compound & space group & case & functional & remark & result \\
\hline
single F-for-O substitution in an amorphous oxide with cation composition In:Ga:Zn = 2:3:1 & - & host O site with Ga/Zn/Zn/In neighbours originally at 1.91/1.95/1.98/2.20 Å, EF at CB minimum, w.r.t. ½F2 and ½O2 & HISS & a learned potential made the glass; not checked against measurements; one site in one model; a lower form of another sort isn't counted & formation energy in charge state +1 -0.15 eV \\
diamond cubic Si & Fd-3m, No. 227 & S at a substitutional site neighboring Se at a substitutional site, total magnetic moment 1 μB for q = +1 and 0 μB for q = 0 & DFT (r2SCAN) & depends on the cell's size; such barriers missed their lab check, and real ones can be far lower & electron capture barrier from Marcus theory (initial charge state +1) 0.17 eV \\